First-principles data

AM05 predicts that ordered InP₀.₂As₀.₈ (I4/mmm) (remark: doubtful: it includes the strain energy of another functional's geometry) has an enthalpy of formation of -0.04 eV atom⁻¹. r²SCAN predicts that chromium gallium carbide MAX phase (uniaxially strained by +3% along [0001], zero transverse strain) has a DOS near EF (about ±0.2 eV) of 0.766 states/eV per atom, a strain-induced change in total energy of 10.66 meV per atom and a uniaxial stress σ (positive in tension) of 10.05 GPa. PBEsol+DMFT predicts that S₃SeVZr (Pm) has a long-time d-shell moment in the paramagnet (maximum over sites) of 0.963 μ_B, a maximum instantaneous local moment of a d shell of 1.930 μ_B and a mass enhancement factor of 1.780. r²SCAN predicts that AlAs₂Ga₇Sb₆ (Pm) ((001) plane strained biaxially by +1.6%) has an a-axis length of 8.672 angstrom, a b lattice parameter of 4.336 angstrom, a c-axis length of 11.84 angstrom, a D_calc of 5.205 g/cc, an avg. NN distance rNN of 2.581 angstrom and a shortest center-to-vertex distance in the Sb coordination polyhedron of 2.624 angstrom.